Computed values

- LaYO3 [P3m1], uniaxial strain ε = +1.5% along [0001]: LDA energy relative to the unstrained cell 1.180 meV/atom, uniaxial stress, positive in tension 1.768 GPa
- Zn8S7Se [Pm], uniaxial strain ε = +3% along [010]: GGA-PBE energy relative to the unstrained cell 4.478 meV/atom, uniaxial stress, positive in tension 2.439 GPa
- rhombohedral perovskite CsGeBr3, (0001)-plane biaxial strain: +1%: GGA-PBE energy relative to the unstrained cell 0.321 meV/atom, mean in-plane stress, positive in tension 0.142 GPa
- HfZr3O8 [P-4m2], +1.5% biaxial strain in the (001) plane: GGA-PBE energy relative to the unstrained cell 8.174 meV/atom, mean in-plane stress, positive in tension 7.648 GPa
- BAlSb2 [R3m], (0001)-plane biaxial strain: +0.5%: GGA-PBE energy relative to the unstrained cell 0.500 meV/atom, mean in-plane stress, positive in tension 0.646 GPa
- Ta2O5 [Cmmm], (001)-plane biaxial strain: +1.6%: GGA-PBEsol energy relative to the unstrained cell 12.38 meV/atom, mean in-plane stress, positive in tension 8.650 GPa
- Ge3C [P-4m2], (110)-plane biaxial strain: +2.4%: MACE-MPA-0 (machine-learned potential) energy relative to the unstrained cell 7.585 meV/atom, mean in-plane stress, positive in tension 2.891 GPa
- CoCu2Al2 [R3m], (0001)-plane biaxial strain: -1%: EAM (force field) energy relative to the unstrained cell 1.215 meV/atom, mean in-plane stress, positive in tension -1.445 GPa
- Ga2AlPAs2 [Imm2], uniaxial strain ε = +2.4% along [001]: LDA energy relative to the unstrained cell 3.276 meV/atom, uniaxial stress, positive in tension 2.083 GPa
- SnMgO2 [P2_1/m], (001) plane strained biaxially by -1.5%, remaining dimensions unchanged: PET-OMAD-S (machine-learned potential) energy relative to the unstrained cell 1.547 meV/atom, mean in-plane stress, positive in tension -1.111 GPa
- GaAlNP [P3m1], -0.8% biaxial strain in the (0001) plane: PBE+D3(BJ) energy relative to the unstrained cell 1.514 meV/atom, mean in-plane stress, positive in tension -1.936 GPa
- Mg3Ir [P6_3/mmc], (0001)-plane biaxial strain: +1.5%: PET-OMat-S (machine-learned potential) energy relative to the unstrained cell 4.238 meV/atom, mean in-plane stress, positive in tension 2.340 GPa